Calculated properties

compound	space group	system	method	result
KLiTe$_{2}$Zn	I$\bar{4}$m2, #119	-	DFT (PBEsol)	lowest optical phonon at the zone centre (negative if imaginary) 69.60 cm⁻¹; mean electronic relative permittivity 6.399; long-wavelength refractive index (mean over directions) 2.530
Br$_{6}$Rb$_{2}$Ta	Fm$\bar{3}$m, #225	-	DFT-LDA	density of states within about 0.2 eV of the Fermi level 0.975 states/eV per atom
WMo	Cmm2	-	WC	density of states within about 0.2 eV of the Fermi level 0.565 states/eV per atom
Cu$_{6}$GaSb	Pmm2, #25	at 15 GPa	SevenNet-0 (machine-learned potential)	volume 12.4 Å³/atom
AlGaTi$_{10}$Zn$_{8}$	I4/mmm, #139	-	r²SCAN+SOC	energy of formation -0.28 eV/atom
Al$_{2}$Mg$_{3}$Pt$_{3}$	Immm, #71	on the lattice of Mg3Pt3Zn2	DFT (PBEsol)	computed band gap 0.00 eV
AsBGaP	R3m, #160	-	r²SCAN+D3(BJ)	volume 16.7 Å³/atom
Mg$_{6}$PtRh$_{2}$	P$\bar{3}$m1, #164	-	DFT (PBEsol)	computed band gap 0.00 eV